First-principles data

Task: estimate the hybrid DFT (HSE06) result for interstitial carbon close to the interface of nitridated SiO2 on the polar faces of 4H-SiC (5.6 Å into the amorphous SiO2 from interface 1, the Si face, (0001), of 4H-SiC against nitrided SiO2, bonded to 1 O + 1 Si at charge +2, bonded to 1 O + 2 Si at charge -1) (remark: one site in one model).
Answer: M_tot (spin) for charge state +1 1 μB, nearest-neighbour distance of the C atom (C–O), q = +1 1.169 Å, IAO charge of the C atom, charge state +1 -0.02 e and Hirshfeld spin on the main spin-bearing atom, O, q = +1 0.42 μB